| compound | space group | system | method | remark | result |
|---|---|---|---|---|---|
| SnGeCO | P3m1 | - | LAK | doubtful: it includes the strain energy of another functional's geometry | formation energy -0.08 eV/atom |
| CrLiCsO4 | No. 216 | - | SevenNet-l3i5 (machine-learned potential) | - | lowest optical phonon at the zone centre (negative if imaginary) -78.17 cm⁻¹ |
| Al2CoPt | No. 123 | - | DFT (PBE) | - | volume 13.2 Å³/atom |
| ZrS2 | - | sheet | DFT (PBE) | without LO-TO splitting | highest zone-center phonon frequency 337 cm-1 |